Bi<sub>2</sub>FeGaO<sub>6</sub> (P1, #1) | r²SCAN | volume: 13.3 A^3/atom
LaNiAl6 (P4/mmm), (112) surface, no spin | r²SCAN | work function Φ: 4.31 eV
B20 FeGe(100) | r²SCAN | work function Φ: 4.57 eV
La<sub>3</sub>Pt<sub>2</sub>Cu(101) (Pnma, #62) | RPBE (remark: on (101), next to La) | RPBE energy barrier for N<sub>2</sub> dissociation from the molecularly adsorbed state: 0.93 eV
ScFeSi (Pnma, #62) | GGA-PBEsol | bulk elastic modulus: 152 GPa
1T-ZrSe2 (P-3m1) | r2SCAN+rVV10 | calculated energy gap: 0.61 eV; vs expt.: band gap = 1.1 eV (1T)
1T-VSe<sub>2</sub>(0001) (P-3m1, #164) | r²SCAN | E<sub>surf</sub>: 0.05 J/m^2
MgAg<sub>7</sub>Zn<sub>4</sub>(-121) (P-1, #2) | RPBE (remark: on (−121), next to Ag and Mg) | RPBE energy barrier for O<sub>2</sub> dissociation from the molecularly adsorbed state: 0.33 eV | O<sub>2</sub> dissociation TS energy (RPBE): -0.869 eV
FePt<sub>3</sub>Sb<sub>8</sub> (P2/m, #10) | r²SCAN | bulk elastic modulus: 102 GPa
ErBiCl<sub>6</sub> (Amm2, #38) | r2SCAN+rVV10 | enthalpy of formation: -1.96 eV per atom
CaMg<sub>7</sub>Hg<sub>8</sub>O<sub>16</sub> (C2/m, #12) | r2SCANh | calculated density: 7.85 g/cc | decomposition energy ΔE<sub>d</sub> (compound minus competing phases): 17 meV per atom
Ti3CrAl2 (Cmmm) | r²SCAN | enthalpy of formation: -0.29 eV per atom